Calculated properties

Compound  Symmetry  System  Method  Remark  Specific surface energy [J/m²]
tetragonal N₃YZr₂  I4/mmm  (110) surface  DFT (PBEsol)  -  1.36
tetragonal AlHgInS₄  I-4  (101) surface  r2SCAN+rVV10  -  0.66
tetragonal Ca₁₁CrO₁₆Sr₄  I4/mmm  (103) surface  r2SCAN meta-GGA  may be polar  0.88
tetragonal Ag₈AlGa₇Mg₁₆Te₃₂  I-42m  (211) surface  r2SCAN meta-GGA  -  0.43
tetragonal Au₂HoZn₉  I4₁/amd  (110) surface  r2SCAN meta-GGA  -  1.16
Cu2CdSiSe4  Pmn21  (010) surface  r2SCAN meta-GGA  -  0.19
monoclinic Ag₄In₄O₃₂Se₇Te  Cm  (20-1) surface  r2SCAN meta-GGA  may be polar  0.67
monoclinic Fe₃Ga₄V₉  Pm  (11-4) surface  r2SCAN meta-GGA  -  2.29
orthorhombic AuCs₃Si₄  Pmmn  (010) surface  r2SCAN meta-GGA  -  0.21
orthorhombic B₄BaS₇  Pmn2₁  (011) surface  r2SCAN meta-GGA  may be polar  0.52
CsAgSn3  I4mm  (001) surface  r2SCAN+rVV10  -  0.49
trigonal As₂CdO₆  P-31m  (0001) surface  r2SCAN meta-GGA  -  1.03